Formula, Symmetry, System, Theory, Remark, Result
ZrSn₂GeO₈, I-4, -, DFT-PBEsol, doubtful, direction-averaged hole mass m_h (harmonic mean) 2.801 m_0
indium, P6₃/mmc, "substitutional Sn dopant (Sn_In) (site 2 of 2), Sn doping level: 6.25%", PBE+D3(BJ), -, "near-Fermi-level density of states (DOS, window half-width ≈ 0.4 eV) 0.458 states/eV per atom"